lithium magnesium germanate (Li2MgGeO4) [Pmn21] by DFT (r2SCAN) => electron density of states mass 0.45 m_e, effective density of conduction states at 300 K 7.6e+18 per cm³, distance to the next conduction band 2.67 eV, hole mass 4.7 m_e, hole density of states mass 5.7 m_e, effective density of valence states at 300 K 3.4e+20 per cm³
Mg(VO)2(PO4)2 [C2/m] by r2SCAN+U => electron density of states mass 16 m_e, effective density of conduction states at 300 K 1.6e+21 per cm³, distance to the next conduction band of its spin 0.00 eV, hole mass 8.9 m_e, hole density of states mass 12 m_e, effective density of valence states at 300 K 1.1e+21 per cm³